First-principles data

Compound; Space group; Case; Functional; Remark; Near-Fermi-level density of states (DOS, window half-width ≈ 0.4 eV) [states/eV per atom]
trigonal In₃Au₄Sb₃; #156; neutral vacancy on the Au sublattice (V_Au) (site 4 of 4), 30-atom cell; LDA; -; 0.381
triclinic Pd₃As; #1; -; HSE06; -; 0.317
B2 RuTi; #221; Fe incorporated on the Ru sublattice (Fe_Ru), 1 in 16; HSE06; -; 0.161
hexagonal PdTiGe; #189; Pb incorporated on the Ge sublattice (Pb_Ge) (next to 6 Pd and 3 Ti), 16.7% Pb; HSE06; doubtful: the average over energy may be far from the value at the Fermi level itself, and can even change the other way; 0.379